Simulation summary

The (100) surface of PdAl3 (Pnma) (16.8 Å film) was studied in GGA-PBEsol, where its density of states within about 0.2 eV of the Fermi energy equals 0.358 states/eV per atom.